Calculated properties

Within HSE, YTaGe in I4/mmm (remark: doubtful: it includes the strain energy of another functional's geometry) is found to have a formation enthalpy of -0.68 eV atom⁻¹.

Ti2IrAl5 in C2/m was studied in TM, where its formation enthalpy equals -0.41 eV atom⁻¹.

Within GGA-PBEsol, SrNiGa6 in P4/mmm is found to have a formation enthalpy of -0.41 eV atom⁻¹.

Ca3Cd2As4 in C2/m was studied in PET-OMat-S (machine-learned potential), where its formation enthalpy equals -0.77 eV atom⁻¹.